With PET-MAD-S 1.6 (machine-learned potential), we obtain for Zr<sub>3</sub>MoW in Cmcm, #63 an incompressibility of 92 GPa.
Calculations on MgYCu in P-62m, #189 with HSE yield an incompressibility of 59 GPa.
With SevenNet-l3i5 (machine-learned potential), we obtain for KRbU<sub>2</sub>O<sub>6</sub> in Fm-3m, #225 an incompressibility of 120 GPa.
Calculations on SrScAs in P4/nmm, #129 with PET-OMat-S (machine-learned potential) yield an incompressibility of 21 GPa.
Calculations on MgLaPdAg in R3m, #160 with PET-OMAD-S (machine-learned potential) yield an incompressibility of 58 GPa.
Calculations on ZrCrAlC in P-6m2 with MACE-MPA-0 (machine-learned potential) yield an incompressibility of 155 GPa.
With GGA-PBEsol, we obtain for Rb2PdH4 in I4/mmm an incompressibility of 14 GPa.
Calculations on KTlS in P2<sub>1</sub>/m, #11 with GGA-PBEsol yield an incompressibility of 19 GPa.